First-principles data

| Formula | Space group | System | Method | Total energy per atom referenced to zero strain [meV atom⁻¹] | Average in-plane stress (σxx + σyy)/2 (tensile > 0) [GPa] |
|---|---|---|---|---|---|
| skippenite (Bi2Se2Te) | R-3m | (0001) plane strained biaxially by -1.5% | DFT (LDA) | 3.430 | -1.250 |
| hexagonal zirconium nitride | P-62m | (0001) plane strained biaxially by -1.2% | PET-OMAD-S (machine-learned potential) | 4.862 | -5.193 |